gas-phase DI process e⁻ + P(SH)$_{2}$ → 2e⁻ + P(SH)⁺ + SH by CCSD(T)//ωB97X-D3(BJ) (remark: not checked against measurements) → thermochemical threshold at 0 K 10.96 eV
gas-phase DEA channel FeI$_{2}$(CO)$_{3}$ + e⁻ → FeI$_{2}$(CO)$_{2}$⁻ + CO by ωB97M-V//ωB97X-D3(BJ) (remark: not checked against measurements; a ground state's spin is unsure) → thermochemical threshold at 0 K -2.66 eV
the gas-phase dissociative electron attachment e⁻ + SF3 → SF2⁻ + F by ωB97M-V//ωB97X-D3(BJ) (remark: not checked against measurements) → thermochemical threshold at 0 K 1.02 eV
the gas-phase ion-pair formation e⁻ + IrCl → Ir⁺ + Cl⁻ + e⁻ by r2SCAN-D4//ωB97X-D3(BJ) (remark: not checked against measurements; a ground state's spin is unsure) → thermochemical threshold at 0 K 8.98 eV
gas-phase dissociative electron attachment e⁻ + SiH2MeCl → SiH2Cl + CH3⁻ by PBE0-D3(BJ)//ωB97X-D3(BJ) (remark: not checked against measurements) → thermochemical threshold at 0 K 3.82 eV
gas-phase negative ion formation via e⁻ + PbO$_{2}$ → PbO + O⁻ by CCSD(T)//ωB97X-D3(BJ) (remark: not checked against measurements; some of this molecule's thresholds have a large triples correction) → thermochemical threshold at 0 K 0.28 eV
gas-phase dissociative electron attachment e⁻ + MePO3H2 → CH3PO2OH + H⁻, parent molecule: methylphosphonic acid by r2SCAN-D4//ωB97X-D3(BJ) (remark: not checked against measurements) → thermochemical threshold at 0 K 3.74 eV
the gas-phase dissociative electron attachment e⁻ + Li(dmae) → Li + dmae⁻, dmae: 2-dimethylaminoethoxo by ωB97M-V//ωB97X-D3(BJ) (remark: not checked against measurements) → thermochemical threshold at 0 K 2.52 eV